DFT results

## 3C-SiC crystal (F-43m) with 1.5×10²¹ aluminum atoms per cubic centimeter incorporated on 3.12% of its carbon sites, periodic dopants in the neutral charge state, lattice vectors of the r2SCAN-relaxed undoped host, spin-orbit effects omitted
HSE06 on r2SCAN geometries results
remark: not checked against measurements; the valence band edge is ill-defined
theoretical mean energy of the second-lowest majority-spin impurity band in the gap (above the valence band edge): 1.11 eV
theoretical bottom of the second-lowest majority-spin impurity band in the gap (above the valence band edge): 0.94 eV
theoretical top of the second-lowest majority-spin impurity band in the gap (above the valence band edge): 1.22 eV
filling of the second-lowest majority-spin impurity band in the gap: 100 %
share on Al of the second-lowest majority-spin impurity band in the gap: 19 %
projected weight on the aluminum dopant's neighbours of the second-lowest majority-spin impurity band in the band gap: 29 %

## β-phase Ga2O3 (C2/m) doped on Ga sites to W/(W + Ga) = 1.67 at.% (6.3×10²⁰ W atoms/cm³), ordered array of neutral impurities, 6 nearest-neighbor O, pure host's r2SCAN lattice, local symmetry Cs, spin-orbit coupling neglected
TASK on r2SCAN geometries results
remark: not checked against measurements
theoretical mean energy of the second-lowest majority-spin impurity band in the gap (above the valence band edge): 3.87 eV
theoretical bottom of the second-lowest majority-spin impurity band in the gap (above the valence band edge): 3.86 eV
theoretical top of the second-lowest majority-spin impurity band in the gap (above the valence band edge): 3.88 eV
filling of the second-lowest majority-spin impurity band in the gap: 100 %
share on W of the second-lowest majority-spin impurity band in the gap: 79 %
projected weight on the tungsten dopant's neighbours of the second-lowest majority-spin impurity band in the band gap: 14 %

## 4H polytype of SiC (P6₃mc) with aluminum substituted for 6.25% of its carbon atoms (3.0×10²¹ dopants per cm³), periodically repeated neutral dopants, h site coordinated by 4 Si, r2SCAN lattice constants of the pristine host, site symmetry 3m, no SOC
r²SCAN results
remark: not checked against measurements; another form is close in energy, and other methods may prefer it
theoretical mean energy of the second-lowest majority-spin impurity band in the gap (above the valence band edge): 1.42 eV
theoretical bottom of the second-lowest majority-spin impurity band in the gap (above the valence band edge): 0.98 eV
theoretical top of the second-lowest majority-spin impurity band in the gap (above the valence band edge): 2.66 eV
filling of the second-lowest majority-spin impurity band in the gap: 97 %
share on Al of the second-lowest majority-spin impurity band in the gap: 22 %
projected weight on the aluminum dopant's neighbours of the second-lowest majority-spin impurity band in the band gap: 33 %

## 4H polytype of SiC (P6₃mc) with antimony substituted for 6.25% of its carbon atoms (3.0×10²¹ dopants per cm³), periodically repeated neutral dopants, h site coordinated by 4 Si, r2SCAN lattice constants of the pristine host, site symmetry 3m, no SOC
LAK on r2SCAN geometries results
remark: not checked against measurements; another form is close in energy, and other methods may prefer it; the valence band edge is ill-defined
theoretical mean energy of the second-lowest majority-spin impurity band in the gap (above the valence band edge): 1.02 eV
theoretical bottom of the second-lowest majority-spin impurity band in the gap (above the valence band edge): 0.060 eV
theoretical top of the second-lowest majority-spin impurity band in the gap (above the valence band edge): 1.87 eV
filling of the second-lowest majority-spin impurity band in the gap: 100 %
share on Sb of the second-lowest majority-spin impurity band in the gap: 43 %
projected weight on the antimony dopant's neighbours of the second-lowest majority-spin impurity band in the band gap: 20 %

## monoclinic β polymorph of Ga2O3 (C2/m) with Ga-site Ce doping (site fraction 4.17%, dopant density 1.6×10²¹/cm³), ordered array of neutral impurities, 6 nearest-neighbor O, pure host's r2SCAN lattice, local symmetry Cs, spin-orbit coupling neglected
HSE06 on r2SCAN geometries results
remark: not checked against measurements
theoretical mean energy of the second-lowest majority-spin impurity band in the gap (above the valence band edge): 3.74 eV
theoretical bottom of the second-lowest majority-spin impurity band in the gap (above the valence band edge): 3.73 eV
theoretical top of the second-lowest majority-spin impurity band in the gap (above the valence band edge): 3.74 eV
filling of the second-lowest majority-spin impurity band in the gap: 100 %
share on Ce of the second-lowest majority-spin impurity band in the gap: 99 %
projected weight on the cerium dopant's neighbours of the second-lowest majority-spin impurity band in the band gap: 0.0 %

## 3C-SiC (F-43m) at a substitutional Al doping level of 7.6×10²⁰/cm³ (1.56% of C sites), periodic dopants in the neutral charge state, lattice vectors of the r2SCAN-relaxed undoped host, spin-orbit effects omitted
r²SCAN results
remark: not checked against measurements
theoretical mean energy of the second-lowest majority-spin impurity band in the gap (above the valence band edge): 1.14 eV
theoretical bottom of the second-lowest majority-spin impurity band in the gap (above the valence band edge): 1.02 eV
theoretical top of the second-lowest majority-spin impurity band in the gap (above the valence band edge): 1.28 eV
filling of the second-lowest majority-spin impurity band in the gap: 100 %
share on Al of the second-lowest majority-spin impurity band in the gap: 19 %
projected weight on the aluminum dopant's neighbours of the second-lowest majority-spin impurity band in the band gap: 28 %